Calculated properties

compound	space group	method	remark	result
orthorhombic CaTi<sub>5</sub>O<sub>11</sub>	Pnma	hybrid DFT (HSE06)	-	optical permittivity ε<sub>opt</sub> 4.76; index of refraction (n) 2.18; linear birefringence 0.035; below-gap reflectance 0.138; electronic contribution to the polarizability 26.8 Å³ per formula unit
rhombohedral Li<sub>8</sub>TaNb<sub>7</sub>O<sub>24</sub>	R3	hybrid DFT (HSE06)	-	optical permittivity ε<sub>opt</sub> 4.56; index of refraction (n) 2.13; linear birefringence 0.052; below-gap reflectance 0.131; electronic contribution to the polarizability 54.7 Å³ per formula unit
rhombohedral AgSbSeS	R3m	r²SCAN and r²SCAN+rVV10	-	optical permittivity ε<sub>opt</sub> 10.1; ionic dielectric constant ε<sub>ion</sub> 7.25; index of refraction (n) 3.18; linear birefringence 0.669; below-gap reflectance 0.272; electronic contribution to the polarizability 19.0 Å³ per formula unit
rhombohedral ZnAlPSe	R3m	DFT (r2SCAN)	-	optical permittivity ε<sub>opt</sub> 6.84; ionic dielectric constant ε<sub>ion</sub> 2.61; index of refraction (n) 2.62; linear birefringence 0.037; below-gap reflectance 0.200; electronic contribution to the polarizability 13.6 Å³ per formula unit
orthorhombic Bi<sub>3</sub>AlO<sub>6</sub>	Cmc2<sub>1</sub>	hybrid DFT (HSE06)	-	optical permittivity ε<sub>opt</sub> 5.24; index of refraction (n) 2.29; linear birefringence 0.040; below-gap reflectance 0.154; electronic contribution to the polarizability 20.9 Å³ per formula unit
UH4C8O6	P-1	hybrid DFT (HSE06)	-	optical permittivity ε<sub>opt</sub> 3.13; index of refraction (n) 1.77; linear birefringence 0.404; below-gap reflectance 0.077; electronic contribution to the polarizability 21.6 Å³ per formula unit
Nd2MgSnO6	P21/c	DFT (r2SCAN)	-	optical permittivity ε<sub>opt</sub> 4.11; ionic dielectric constant ε<sub>ion</sub> 12.9; index of refraction (n) 2.03; linear birefringence 0.050; below-gap reflectance 0.115; electronic contribution to the polarizability 15.4 Å³ per formula unit
Sr2Ti3O8	C2/m	DFT (r2SCAN)	-	optical permittivity ε<sub>opt</sub> 4.35; ionic dielectric constant ε<sub>ion</sub> 79.6; index of refraction (n) 2.09; linear birefringence 0.299; below-gap reflectance 0.124; electronic contribution to the polarizability 21.8 Å³ per formula unit
triclinic MoN<sub>2</sub>F<sub>4</sub>	P-1	r²SCAN+U+rVV10 and HSE06	-	optical permittivity ε<sub>opt</sub> 2.17; index of refraction (n) 1.47; linear birefringence 0.198; below-gap reflectance 0.036; electronic contribution to the polarizability 7.32 Å³ per formula unit; highest infrared-active longitudinal optical mode frequency 738 cm^-1
cubic Mg<sub>3</sub>ZnO<sub>4</sub>	Pm-3m	DFT (r2SCAN)	-	optical permittivity ε<sub>opt</sub> 3.43; ionic dielectric constant ε<sub>ion</sub> 8.91; index of refraction (n) 1.85; linear birefringence 0.000; below-gap reflectance 0.089; electronic contribution to the polarizability 8.05 Å³ per formula unit
tetragonal GaCrAsO<sub>6</sub>	P4<sub>2</sub>nm	hybrid DFT (HSE06)	-	optical permittivity ε<sub>opt</sub> 5.46; index of refraction (n) 2.34; linear birefringence 0.066; below-gap reflectance 0.161; electronic contribution to the polarizability 12.1 Å³ per formula unit
cubic CrPTe	P2<sub>1</sub>3	hybrid DFT (HSE06)	-	optical permittivity ε<sub>opt</sub> 14.8; index of refraction (n) 3.84; linear birefringence 0.000; below-gap reflectance 0.344; electronic contribution to the polarizability 11.9 Å³ per formula unit
tetragonal HgZnTe<sub>2</sub>	I-42d	r²SCAN and r²SCAN+rVV10	-	optical permittivity ε<sub>opt</sub> 10.3; ionic dielectric constant ε<sub>ion</sub> 5.35; index of refraction (n) 3.22; linear birefringence 0.044; below-gap reflectance 0.276; electronic contribution to the polarizability 22.5 Å³ per formula unit
BaZrSeS2	P4/mmm	r²SCAN and r²SCAN+rVV10	has imaginary modes	optical permittivity ε<sub>opt</sub> 9.21; index of refraction (n) 3.04; linear birefringence 0.001; below-gap reflectance 0.254; electronic contribution to the polarizability 23.1 Å³ per formula unit; highest infrared-active longitudinal optical mode frequency 431 cm^-1
monoclinic zinc molybdate	P2<sub>1</sub>/c	DFT (r2SCAN)	-	optical permittivity ε<sub>opt</sub> 3.69; ionic dielectric constant ε<sub>ion</sub> 5.12; index of refraction (n) 1.92; linear birefringence 0.046; below-gap reflectance 0.099; electronic contribution to the polarizability 9.44 Å³ per formula unit
orthorhombic Ba<sub>2</sub>InSbTe<sub>5</sub>	Pnma	r²SCAN and r²SCAN+rVV10	-	optical permittivity ε<sub>opt</sub> 10.3; ionic dielectric constant ε<sub>ion</sub> 28.3; index of refraction (n) 3.21; linear birefringence 0.606; below-gap reflectance 0.275; electronic contribution to the polarizability 58.7 Å³ per formula unit